| crystal | space group | system | functional | remark | result |
|---|---|---|---|---|---|
| AgIn₃P₂Te₂ | #115 | fluorine interstitial | r2SCAN+rVV10 | may include the filling of a band | binding energy Eb of one inserted F atom 3.15 eV |
| Co₉Ge₄B₂ | #121 | fluorine interstitial | DFT (r2SCAN) | - | binding energy Eb of one inserted F atom 0.55 eV; ΔV_rel(F_i) 18.3 Å^3; M_tot(host cell + one F atom) − M_tot(host cell) 4.99 Bohr magnetons |
| Zr₇N₈ | #2 | fluorine interstitial | DFT (r2SCAN) | - | binding energy Eb of one inserted F atom 1.78 eV; ΔV_rel(F_i) 7.9 Å^3; M_tot(host cell + one F atom) − M_tot(host cell) 0.00 Bohr magnetons |
| BaMg₃Ga₂ | #12 | fluorine interstitial | DFT (r2SCAN) | - | binding energy Eb of one inserted F atom 5.03 eV; ΔV_rel(F_i) 7.5 Å^3; M_tot(host cell + one F atom) − M_tot(host cell) 0.00 Bohr magnetons |
| Pt₅In | #65 | fluorine interstitial | DFT (r2SCAN) | - | binding energy Eb of one inserted F atom -1.09 eV; ΔV_rel(F_i) 15.3 Å^3; M_tot(host cell + one F atom) − M_tot(host cell) 0.00 Bohr magnetons |
| monoclinic CoGe | C2/m | interstitial F | DFT (r2SCAN) | - | binding energy Eb of one inserted F atom 1.14 eV; ΔV_rel(F_i) 11.9 Å^3; M_tot(host cell + one F atom) − M_tot(host cell) 0.52 Bohr magnetons |
| Sc₃Ge₄ | #63 | fluorine interstitial | DFT (r2SCAN) | - | binding energy Eb of one inserted F atom 3.11 eV; ΔV_rel(F_i) 8.9 Å^3; M_tot(host cell + one F atom) − M_tot(host cell) 0.00 Bohr magnetons |
| Pd9Si2 | Pnma | interstitial F | DFT (r2SCAN) | - | binding energy Eb of one inserted F atom 0.50 eV; ΔV_rel(F_i) 10.8 Å^3; M_tot(host cell + one F atom) − M_tot(host cell) 0.00 Bohr magnetons |